Calculated properties

YRh2Au in No. 123
functional: r2SCAN meta-GGA
nearest-neighbour Rh–Au distance: 2.87 angstrom
nearest-neighbour Y–Rh distance: 2.87 angstrom

Zn2Te3O7(TeO3) in No. 62
functional: r2SCAN meta-GGA
electron effective mass along b: 1.0 m_e
effective electron mass in the a direction: 1.3 m_e
me* along c: 7.9 m_e